First-principles data

monoclinic zirconium dioxide (space group No. 14), magnesium substituting for zirconium complexed with germanium substituting for zirconium, charge -1, spin 1/2, about C1 symmetry, nucleus: Zr with 7 O at 2.01 to 2.33 Å, 2.16 Å from the atom with the most spin
functional: HSE06
remark: this charge is never the stable one
⁹¹Zr nuclear quadrupole coupling constant (NQCC): -39.2 MHz
EFG asymmetry parameter η: 0.60
N↑ − N↓ in the atom's Voronoi cell: -0.018 electrons
s-projected spin magnetization within the atom's PAW sphere: -0.003 electrons
spin-up minus spin-down p occupation in the atom's PAW sphere: -0.001 electrons
integrated d spin density inside the atomic PAW sphere: -0.013 electrons